First-principles data

## a free-standing (0001) film of 6 cation layers cut from wurtzite (P63mc) AlN, 2×2 cell, with 2 × (Cl⁻ added on the positive face and H⁺ added on the negative face) per 33 Å² cell
r²SCAN+rVV10 results
remark: not checked against measurements
mean cation–N bond length for 3-coordinate N on the negatively polarized surface: 1.79 Å
average net Bader charge of N with 3 cation neighbors at the P− surface: -2.36 e
mean distance from NH to its 3 neighboring cations at the surface with negative polarization charge: 1.89 Å
mean q_Bader of NH bound to 3 cations (P− surface): -1.63 e

## vacuum-separated HfO2 (011) slab containing 8 cation planes and constructed from the non-centrosymmetric orthorhombic structure (space group Pca2_1), 37 Å² surface cell with 1 × (3 O removed, 2 N substituted in) on each side, polar along [001]
r²SCAN+rVV10 results
remark: not checked against measurements
average bond length d_avg of N coordinated to 3 metal atoms at the surface with positive polarization charge: 2.13 Å
avg. Bader charge of N (CN = 3, +P surface): -1.75 e
average bond length d_avg of O coordinated to 3 metal atoms at the surface with positive polarization charge: 2.10 Å
avg. Bader charge of O (CN = 3, +P surface): -1.31 e

## freestanding (11-20)-oriented film of wurtzite GaN (P63mc, 7 cation layers thick), clean slab
r²SCAN+rVV10 results
remark: not checked against measurements
average bond length d_avg of surface N coordinated to 3 metal atoms: 1.87 Å
mean net Bader charge of surface N coordinated to 3 metal atoms: -1.53 e

## isolated TiO2(100) slab of 8 cation layers cleaved from bulk anatase (I41/amd), 2×1 surface supercell (72 Å²), each surface carrying 4 substitutional NH on O sites
r²SCAN+rVV10 results
remark: not checked against measurements
mean bond length of N bound to 3 cations (inside the film): 1.89 Å
mean Bader charge of N bound to 3 cations (inside the film): -1.34 e

## a free-standing (101) film of 5 cation layers cut from tetragonal (P42/nmc) Hf0.5Zr0.5O2, indexed on a 3.6 × 3.6 × 5.2 Å cell, Hf and Zr in alternate planes, with 1 × (3 O replaced by 2 N) on each face per 45 Å² cell
r²SCAN+rVV10 results
remark: not checked against measurements; it may have no barrier to the lower form; only metastable
average M–N_3c bond length at the higher-vacuum-level surface: 2.11 Å
mean Bader charge qB of nitrogen with 3 cation neighbours at the face where the vacuum level is higher: -1.65 e
average M–N_4c bond length at the higher-vacuum-level surface: 2.15 Å
mean Bader charge qB of nitrogen with 4 cation neighbours at the face where the vacuum level is higher: -1.70 e
average M–O_2c bond length at the higher-vacuum-level surface: 2.02 Å
mean Bader charge qB of oxygen with 2 cation neighbours at the face where the vacuum level is higher: -1.32 e